Calculated properties

HSE06 on r²SCAN geometries run on a-Ga-Zn-O (cation ratio Ga:Zn = 1:1), Ga atom (bonded to 4 O; 2.22 Å from the defect) at an O vacancy (charge +2; the missing O was bonded to 2 Ga and 1 Zn; nearest metals Zn at 2.0 Å, Ga at 2.2 Å, Ga at 2.9 Å, Zn at 3.3 Å and Ga at 3.5 Å) (remark: such values missed their lab check; a learned potential made the glass) finished: ⁷¹Ga quadrupole coupling C_Q (eQV_zz/h) = 27.0 MHz
HSE06 on r²SCAN geometries run on a-Ga-Zn-O (cation ratio Ga:Zn = 1:2), Ga atom (bonded to 4 O; 3.98 Å from the defect) at interstitial H (charge -1; as a hydroxyl; nearest metals Ga at 2.5 Å, Zn at 2.6 Å, Ga at 2.7 Å, Zn at 2.7 Å and Zn at 2.7 Å) (remark: such values missed their lab check; a learned potential made the glass; metals trap two of the electrons, and in HSE06 such forms are almost never as stable as charge +1) finished: ⁷¹Ga quadrupole coupling C_Q (eQV_zz/h) = -12.6 MHz
DFT (r2SCAN) run on a-In-Ga-O (cation ratio In:Ga = 1:2), Ga atom (bonded to 4 O; 3.59 Å from the defect) at an O vacancy (charge 0; the missing O was bonded to 2 In and 1 Ga; nearest metals In at 1.8 Å, Ga at 1.8 Å, In at 2.5 Å, Ga at 3.6 Å and Ga at 3.6 Å) (remark: such values missed their lab check; a learned potential made the glass) finished: ⁷¹Ga quadrupole coupling C_Q (eQV_zz/h) = 19.8 MHz, electric field gradient asymmetry parameter = 0.80
DFT (r2SCAN) run on amorphous Ga2O3, Ga atom (bonded to 4 O; to 5 O without the defect; 2.49 Å from the defect) at an O vacancy (charge +2; the missing O was bonded to 4 Ga; nearest metals Ga at 2.0 Å, Ga at 2.1 Å, Ga at 2.5 Å, Ga at 2.7 Å and Ga at 3.1 Å) (remark: such values missed their lab check; a learned potential made the glass) finished: ⁷¹Ga quadrupole coupling C_Q (eQV_zz/h) = 14.0 MHz, electric field gradient asymmetry parameter = 0.12
HSE06 on r²SCAN geometries run on a-In-Ga-O (cation ratio In:Ga = 1:5), Ga atom (bonded to 4 O at 1.82 to 1.87 Å) (the lower in coupling of 2 such), defect-free quenched configuration #3 (remark: such values missed their lab check; a learned potential made the glass; the sign means little, as η is near 1) finished: ⁷¹Ga quadrupole coupling C_Q (eQV_zz/h) = -16.0 MHz
DFT (r2SCAN) run on a-Ga-Zn-O (cation ratio Ga:Zn = 5:1), Ga atom (bonded to 5 O; to 6 O without the defect; 3.35 Å from the defect) at an O vacancy (charge 0; the missing O was bonded to 3 Ga; nearest metals Ga at 1.5 Å, Ga at 1.5 Å, Ga at 2.0 Å, Ga at 3.2 Å and Zn at 3.3 Å) (remark: such values missed their lab check; a learned potential made the glass) finished: ⁷¹Ga quadrupole coupling C_Q (eQV_zz/h) = 24.5 MHz, electric field gradient asymmetry parameter = 0.07
HSE06 on r²SCAN geometries run on a-Ga-Zn-O (cation ratio Ga:Zn = 2:1), Ga atom (neighbours O at 1.81, 1.83 and 1.96 Å; H at 1.68 Å; nearest metal Ga at 2.85 Å; 1.68 Å from the defect) at an O vacancy holding two H (charge +2; as one H on metal and a hydroxyl; the missing O was bonded to 2 Ga and 1 Zn; nearest metals Ga at 1.8 Å, Ga at 1.9 Å, Zn at 3.2 Å, Ga at 3.4 Å and Ga at 3.5 Å) (remark: such values missed their lab check; a learned potential made the glass) finished: ⁷¹Ga quadrupole coupling C_Q (eQV_zz/h) = -26.0 MHz, electric field gradient asymmetry parameter = 0.75
LAK on r²SCAN geometries run on amorphous In-Ga-Zn oxide (In:Ga:Zn = 2:1:3), Ga atom (bonded to 5 O; to 4 O without the defect; 2.38 Å from the defect) at an O vacancy (charge +2; the missing O was bonded to 1 Ga and 2 Zn; nearest metals Zn at 2.0 Å, Ga at 2.4 Å, Zn at 2.7 Å, Zn at 2.8 Å and Ga at 3.3 Å) (remark: such values missed their lab check; a learned potential made the glass; includes a lasting rearrangement of the glass) finished: ⁷¹Ga quadrupole coupling C_Q (eQV_zz/h) = -27.8 MHz
HSE06 on r²SCAN geometries run on amorphous indium gallium zinc oxide with an atomic ratio of In:Ga:Zn = 3:2:1, Ga atom (bonded to 5 O; 3.13 Å from the defect) at an O vacancy holding one H (charge +1; as H on metal; the missing O was bonded to 1 In, 1 Ga and 1 Zn; nearest metals Ga at 1.8 Å, Zn at 1.9 Å, In at 2.3 Å, Ga at 3.2 Å and Ga at 3.5 Å) (remark: such values missed their lab check; a learned potential made the glass) finished: ⁷¹Ga quadrupole coupling C_Q (eQV_zz/h) = -24.0 MHz
HSE06 on r²SCAN geometries run on amorphous In-Ga-Zn oxide (In:Ga:Zn = 1:4:1), Ga atom (bonded to 4 O; 2.75 Å from the defect) at an O vacancy holding one H (charge +1; as H on metal; the missing O was bonded to 1 In, 1 Ga and 1 Zn; nearest metals Ga at 2.1 Å, Zn at 2.1 Å, In at 2.7 Å, Ga at 2.7 Å and Zn at 3.1 Å) (remark: such values missed their lab check; a learned potential made the glass; the sign means little, as η is near 1) finished: ⁷¹Ga quadrupole coupling C_Q (eQV_zz/h) = 10.7 MHz
DFT (r2SCAN) run on a-In-Ga-O (cation ratio In:Ga = 1:1), Ga atom (bonded to 4 O at 1.83 to 1.89 Å) (the lower in coupling of 2 such), defect-free quenched configuration #8 (remark: such values missed their lab check; a learned potential made the glass; the sign means little, as η is near 1) finished: ⁷¹Ga quadrupole coupling C_Q (eQV_zz/h) = -16.0 MHz, electric field gradient asymmetry parameter = 0.91
DFT (r2SCAN) run on amorphous In-Ga-Zn oxide (In:Ga:Zn = 3:1:1), Ga atom (bonded to 4 O at 1.78 to 1.88 Å), defect-free, quenched sample 6 (remark: such values missed their lab check; a learned potential made the glass) finished: ⁷¹Ga quadrupole coupling C_Q (eQV_zz/h) = 12.8 MHz, electric field gradient asymmetry parameter = 0.81
LAK on r²SCAN geometries run on a-InGaZnO4 (cooling rate 3 K/ps), Ga atom (with a share of the trapped electrons; neighbours O at 1.89, 1.89 and 1.99 Å; nearest metal Zn at 2.50 Å; 1.43 Å from the defect) at an O vacancy with one H 2.4 Å away (charge -1; as H on metal; the missing O was bonded to 2 Ga and 1 Zn; the metals nearest to the vacant site are Zn at 1.4 Å, Ga at 1.4 Å, Ga at 2.0 Å, Zn at 3.4 Å and Zn at 3.7 Å) (remark: such values missed their lab check; a learned potential made the glass; it may ionize in a larger cell; metals trap two of the electrons, and in HSE06 such forms are almost never as stable as charge +1) finished: ⁷¹Ga quadrupole coupling C_Q (eQV_zz/h) = -25.1 MHz, electric field gradient asymmetry parameter = 0.70
HSE06 on r²SCAN geometries run on amorphous indium gallium zinc oxide with an atomic ratio of In:Ga:Zn = 1:2:1, Ga atom (bonded to 4 O; 3.55 Å from the defect) at interstitial H (charge -1; as H on metal; nearest metals Zn at 1.6 Å, Ga at 1.8 Å, Ga at 2.6 Å, Ga at 3.2 Å and In at 3.2 Å) (remark: such values missed their lab check; a learned potential made the glass; usually not the lowest form at this charge; includes a lasting rearrangement of the glass; the sign means little, as η is near 1) finished: ⁷¹Ga quadrupole coupling C_Q (eQV_zz/h) = -11.2 MHz
HSE06 on r²SCAN geometries run on amorphous In-Ga oxide (In:Ga = 3:1), Ga atom (bonded to 5 O at 1.87 to 2.02 Å), defect-free, quenched sample 6 (remark: such values missed their lab check; a learned potential made the glass) finished: ⁷¹Ga quadrupole coupling C_Q (eQV_zz/h) = -14.8 MHz
LAK on r²SCAN geometries run on amorphous In-Ga-Zn oxide (In:Ga:Zn = 1:3:6), Ga atom (bonded to 4 O; 3.38 Å from the defect) at an O vacancy holding two H (charge 0; as two H on metals; the missing O was bonded to 1 Ga and 3 Zn; nearest metals Ga at 1.6 Å, Zn at 2.1 Å, Zn at 2.2 Å, Zn at 2.7 Å and Zn at 3.4 Å) (remark: such values missed their lab check; a learned potential made the glass) finished: ⁷¹Ga quadrupole coupling C_Q (eQV_zz/h) = -9.8 MHz
LAK on r²SCAN geometries run on amorphous In-Ga-Zn oxide (In:Ga:Zn = 10:1:1), Ga atom (bonded to 5 O; 3.65 Å from the defect) at interstitial H (charge -1; as H on metal; nearest metals In at 1.7 Å, In at 2.0 Å, In at 3.1 Å, In at 3.5 Å and Ga at 3.7 Å) (remark: such values missed their lab check; a learned potential made the glass; usually not the lowest form at this charge) finished: ⁷¹Ga quadrupole coupling C_Q (eQV_zz/h) = 20.8 MHz